We ran r2SCAN, for the best-conducting or the mean polarisation on orthorhombic CaVO₃ and found that its energy of the lowest-lying plasmon mode for the most conducting or the mean polarization is 1.28 eV.
When Ni₇As in #225 is calculated with r2SCAN, for the best-conducting or the mean polarisation, the energy of the lowest-lying plasmon mode for the most conducting or the mean polarization is 17.12 eV.